DFT results

With r2SCAN ΔSCF on r2SCAN+rVV10 geometries, we obtain for a C atom (bonded to 3 C and Ru; one of 3 alike) of intact adsorbed (2,4-dimethylpentadienyl)(ethylcyclopentadienyl)ruthenium on bare RuAl(110) (coverage 1.00 per nm²) (remark: not checked against measurements; partly dissociated, with a bond stretched by over 18%) a core-level C 1s binding-energy shift (relative to C bonded to 3 C and Ru in gaseous Ru(EtCp)(dmpd), 1.43, 1.43, 1.50 and 2.15 Å from its heavy neighbours, after adding the adsorbate-free surface's work function) of -1.11 eV, an initial-state part of the C 1s shift (relative to C bonded to 3 C and Ru in gaseous Ru(EtCp)(dmpd), 1.43, 1.43, 1.50 and 2.15 Å from its heavy neighbours, after adding the adsorbate-free surface's work function) of 1.21 eV and a final-state (screening) part of the C 1s shift (relative to C bonded to 3 C and Ru in gaseous Ru(EtCp)(dmpd), 1.43, 1.43, 1.50 and 2.15 Å from its heavy neighbours, after adding the adsorbate-free surface's work function) of -2.32 eV.